Calculated properties

* DySI (Pmmn), free-standing 2D crystal, 1-layer-thick film: r2SCAN+D3(BJ) (remark: not the ground state) net spin moment 1.67 Bohr magnetons per atom
* Rh8Ni (I4/mmm): r2SCAN+SOC electronic density of states near the Fermi level (within about 0.2 eV) 1.507 states/eV per atom
* ordered Rb$_{1.5}$K$_{0.5}$CuP (Pm): PBEsol0 calculated max. energy gap near E$_{F}$ 2.608 eV, calculated HOMO-LUMO gap 2.608 eV
* Cu2HgSiS4 (Pmn21), Cr substituting for Hg, 1 in 4: DFT-HSE06 calculated HOMO-LUMO gap 1.537 eV, net spin magnetisation per cell 4 Bohr magnetons, maximum spin magnetic moment on a single atom 3.561 Bohr magnetons